HSE06 hybrid DFT run on Mg2Rh3Si in Cmmm finished: DOS within ~0.4 eV of EF = 0.190 states/eV per atom
vdW-DF-cx run on Ca5Ag2Al in Fmmm, Sn on the Al site, 1-in-4 replacement finished: DOS within ~0.4 eV of EF = 0.688 states/eV per atom
HSE06 hybrid DFT run on In5S7 in C2/m, neutral missing S atom (site 1 of 4), supercell size: 36 atoms finished: DOS within ~0.4 eV of EF = 0.132 states/eV per atom
revTPSS run on Cr23C6 in Fm-3m, Be on the Cr site (12-fold site), 1-in-23 replacement finished: DOS within ~0.4 eV of EF = 0.817 states/eV per atom
LAK run on Nb3C2 in P4/mbm finished: DOS within ~0.4 eV of EF = 0.433 states/eV per atom
r2SCAN+SOC run on BaV2P2 in I4/mmm, S on the P site, 1-in-10 replacement finished: DOS within ~0.4 eV of EF = 0.620 states/eV per atom
DFT (PBEsol) run on CaMg4Ir in Pmma, neutral Ir-on-Mg antisite (site 1 of 3), 24-atom cell finished: DOS within ~0.4 eV of EF = 0.544 states/eV per atom
DFT (PBEsol) run on La2Ni4AuSb3 in P-4m2, Cd substituting for Au, 1 in 4 finished: DOS within ~0.4 eV of EF = 0.582 states/eV per atom
r2SCAN+SOC run on HfTa2C2 in Immm, neutral native C interstitial, supercell size: 35 atoms finished: DOS within ~0.4 eV of EF = 0.299 states/eV per atom
DFT (PBEsol) run on Ti4AuInN2 in P-6m2, neutral missing N atom, supercell size: 32 atoms finished: DOS within ~0.4 eV of EF = 0.606 states/eV per atom
r2SCAN+SOC run on CaAuIn2 in Cmcm finished: DOS within ~0.4 eV of EF = 0.307 states/eV per atom
DFT-LDA run on Pt2Pd7 in P-31m finished: DOS within ~0.4 eV of EF = 1.710 states/eV per atom